Calculated properties

TASK gives a Ga-site vacancy close to the interface of SiO₂ on the polar Al₀.₂₅Ga₀.₇₅N faces (interface 1 (SiO₂ against metal-polar (0001) Al₀.₂₅Ga₀.₇₅N), 5.8 Å into Al₀.₂₅Ga₀.₇₅N, bonded to 4 N) (remark: one site in one model; a metastable level in HSE06; a broken-symmetry spin state; the same calculation in HSE06 missed its lab check) an E_t − E_v (+1/0), Al₀.₂₅Ga₀.₇₅N of 0.26 eV.
ωB97M-V//ωB97X-D3(BJ) predicts that the pre-reactive complex for the protonolysis reaction Nb(CH₃O)Cl₄ + CH₃OH → Nb(CH₃O)₂Cl₃ + HCl in the gas phase (singlet spin state) (remark: not checked against measurements) has a H_rel (298 K, separated reactants as zero) of -87.1 kJ mol⁻¹.